Calculated properties

With r2SCAN ΔSCF on r2SCAN+rVV10 geometries, we obtain for a Hf atom (bonded to 4 N, and to O of the surface) of intact adsorbed Hf(NMe2)4 on amorphous HfO$_2$ surface at a coverage of 6.7 OH per nm² (0.84 nm⁻² coverage) (remark: not checked against measurements; one small patch, and a learned potential made the glass; at best metastable, as a reacted form is lower; a bond of the surface opens; less sure for a transition metal in a compound) a Hf 4f7/2 core-level shift referenced to Hf bound to 4 N in gaseous TDMAH of -0.11 eV, an initial-state part of the Hf 4f7/2 shift (relative to Hf bonded to 4 N in gaseous Hf(NMe2)4) of 0.68 eV and a final-state (screening) part of the Hf 4f7/2 shift (relative to Hf bonded to 4 N in gaseous Hf(NMe2)4) of -0.79 eV.